* gas-phase dissociative electron attachment e⁻ + RhCp(NCMe) → RhCp⁻ + MeCN, NCMe: acetonitrile: ωB97M-V//ωB97X-D3(BJ) (remark: not checked against measurements) E$_{th}$ (thermochemical, 0 K) 0.47 eV
* gas-phase dissociative electron attachment e⁻ + SiH(NsBu2) → Si(NsBu2)⁻ + H: B2GP-PLYP-D3(BJ)//ωB97X-D3(BJ) (remark: not checked against measurements; a ground state's spin is unsure) E$_{th}$ (thermochemical, 0 K) 3.02 eV